r2SCAN+rVV10 run on SiO2(101) (α-cristobalite, 4.9 single silanols/nm²), band of the bend of CH bonded to two C and Hf (mixed with the C-C stretch of CH bonded to two C and Hf; the 4th highest in wavenumber of 6 such; 4 modes per cell) at the reacting site after the step O-H* + HfCp2Me2 → O-Hf(C5H5)2Me* + CH4, supercell cross-section 1.6 nm² (remark: not checked against measurements; the product may have lower forms) finished: infrared intensity (per cell, field normal to the surface) = 120 km/mol